First-principles data

bare α-Al2O3(0001), surface Al atom (bonded to 3 O and H; 0.4 Å above the adsorbate-free surface's top heavy atom) beside intact adsorbed SiH2I2, coverage 0.73 per nm²
functional: r²SCAN ΔSCF on r²SCAN+rVV10 geometries
remark: its lab check passed, but had no case like this; at best metastable, as a reacted form is lower
Al 2p3/2 chemical shift referenced to the substrate's own Al 2p3/2 line: 0.48 eV
ΔBE_initial(Al 2p3/2) vs. substrate peak: 0.41 eV
final-state relaxation term in BE(Al 2p3/2) − BE(substrate Al 2p3/2): 0.07 eV

clean NiAl(110) slab, surface Al atom (bonded to 6 Ni and 3 Al, and to O of the adsorbate; 0.2 Å above the adsorbate-free surface's top heavy atom; one of 2 alike) beside intact adsorbed Si(OEt)4, coverage 1.08 per nm²
functional: RPBE ΔSCF on r²SCAN+rVV10 geometries
remark: its lab check passed, but had no case like this; partly dissociated, with a bond stretched by over 18%
Al 2p3/2 chemical shift referenced to the substrate's own Al 2p3/2 line: 0.36 eV

clean RuAl(110) slab, surface Al atom (bonded to 6 Ru and 4 Al, and to F and C of the adsorbate; level with the adsorbate-free surface's top heavy atom) beside reacted hexafluorobutadiene (split into 3 × F (on Al and Ru) and C4F3 (on Al and Ru)), coverage 1.00 per nm²
functional: PBEsol ΔSCF on r²SCAN+rVV10 geometries
remark: its lab check passed, but had no case like this; other products may be lower
Al 2p3/2 chemical shift referenced to the substrate's own Al 2p3/2 line: 1.11 eV

amorphous SiO2 with 4.1 OH groups/nm², Al atom (bonded to 4 O of the surface) of the adsorbed product of the step O-H* + (O)2AlCl* → (O)3Al* + HCl (earlier: AlCl3 monomer binds at O-H and loses Cl as HCl, then the grafted group loses Cl as HCl to another O-H), coverage 0.69 per nm²
functional: r²SCAN ΔSCF on r²SCAN+rVV10 geometries
remark: not checked against measurements; one small patch, and a learned potential made the glass; the surface is metastable, as it has a lower form; the product may have lower forms
Al 2p3/2 core-level shift with respect to Al bound to 3 Cl atoms in gaseous AlCl3: -1.45 eV
initial-state contribution to the Al 2p3/2 core-level shift relative to Al bonded to 3 Cl in gas-phase AlCl3: -1.08 eV
screening term in ΔEB(Al 2p3/2) relative to Al bound to 3 Cl in AlCl3(g): -0.37 eV

AlN(10-10) with 1 ML of NH2 on Al and 1 ML of H on N (1 ML = one per top-layer atom of that element), Al atom (in C2H5Al; bonded to C, and to 3 N of the surface) of the adsorbed product of the step N-H* + N-AlEt2* → (N)2AlEt* + C2H6 (earlier: AlEt3 monomer binds at N-H and loses Et as C2H6), coverage 1.08 per nm²
functional: HSE06 ΔSCF on r²SCAN+rVV10 geometries
remark: its lab check passed, but had no case like this; the product may have lower forms
Al 2p3/2 chemical shift referenced to the substrate's own Al 2p3/2 line: 0.05 eV

TiN(111), with a full layer of O in the places of the next N, and H on one O in three, Al atom (bonded to 3 C, and to O of the surface) of intact adsorbed AlMe3, coverage 1.08 per nm²
functional: r²SCAN ΔSCF on r²SCAN+rVV10 geometries
remark: not checked against measurements; an idealized termination
core-level Al 2p3/2 binding-energy shift (relative to Al bonded to 3 C in gaseous AlMe3, after adding the adsorbate-free surface's work function): -3.16 eV
initial-state part of the Al 2p3/2 shift (relative to Al bonded to 3 C in gaseous AlMe3, after adding the adsorbate-free surface's work function): -1.36 eV
final-state (screening) part of the Al 2p3/2 shift (relative to Al bonded to 3 C in gaseous AlMe3, after adding the adsorbate-free surface's work function): -1.80 eV

Si(100)-(2×1) with two H atoms per dimer, one at each end, Al atom (in C2H6Al; bonded to 2 C, and to Si of the surface) of reacted AlHMe2 (inserted into a surface Si-Si bond), coverage 0.85 per nm²
functional: HSE06 ΔSCF on r²SCAN+rVV10 geometries
remark: not checked against measurements; other products may be lower
core-level Al 2p3/2 binding-energy shift (relative to Al bonded to H and 2 C in gaseous AlHMe2): -2.20 eV

amorphous InGaZnO4 with 6.9 OH per nm², Al atom (in CH3Al; bonded to C, and to 3 O of the surface) of the adsorbed product of the step O-H* + O-AlMe2* → (O)2AlMe* + CH4 (earlier: AlMe3 monomer binds at O-H and loses Me as CH4), coverage 0.86 per nm²
functional: PBEsol ΔSCF on r²SCAN+rVV10 geometries
remark: not checked against measurements; one small patch, and a learned potential made the glass; the surface is metastable, as it has a lower form; the product may have lower forms
Al 2p3/2 CLS (ref. Al bonded to 3 C in TMAl gas): -1.28 eV